r²SCAN+rVV10 predicts that the (110) surface of K3Sb2 [C2/c] (19.3 Å film) has a theoretical energy gap of 0.00 eV. r2SCAN gives a slab model of the (11-20) surface of AuBaSn (about 12 Å thick, with silicon in place of the outermost tin) a theoretical energy gap of 0.00 eV. HSE06 gives the (11-20) face of trigonal Mo2N4TiV [P3m1] (7.0 Å thick) a theoretical energy gap of 0.00 eV. HISS predicts that the (11-20) surface of CoAs2O6 [P-31m] (7.2 Å film) (remark: not the ground state) has a theoretical energy gap of 4.57 eV. HSE06+D3(BJ) predicts that a two-dimensional crystal of rhombohedral AgCF3O3S [R-3] (2-layer) has a theoretical energy gap of 4.71 eV. PBEsol+DMFT gives the (10-11) face of rhombohedral Pd3S2 [R32] (4.4 Å thick) a theoretical energy gap of 0.00 eV. HISS gives the (101) surface of TaNb9 [P4/mmm] (12.8 Å film) a theoretical energy gap of 0.00 eV. r2SCAN gives a (001) film of FeNi2 (about 9 Å thick, with Mn for the outermost Fe) a theoretical energy gap of 0.00 eV. r2SCAN predicts that the (100) face of tetragonal LaPt2Zn2 [I4/mmm] (8.0 Å thick) has a theoretical energy gap of 0.00 eV. r2SCAN gives the (001) face of monoclinic Hf2N3Y2 [C2/m] (16.4 Å thick) a theoretical energy gap of 0.00 eV. r2SCAN predicts that a (100) film of Ca2Pd2Bi (about 8 Å thick (on the ordered crystal's own axes), with Sr for the outermost Ca) has a theoretical energy gap of 0.00 eV. r2SCAN gives the (110) face of tetragonal PdPt2 [I4/mmm] (3.9 Å thick) a theoretical energy gap of 0.00 eV.